DFT results

At the HSE06@PBE level, GeSiO4 (P2_1) shows a calculated VBM–CBM gap of 5.9 eV.
At the DFT-PBE level, a (11-20) slab of Al2PAs (R3m) (thickness t = 4.0 Å) shows a calculated VBM–CBM gap of 2.1 eV.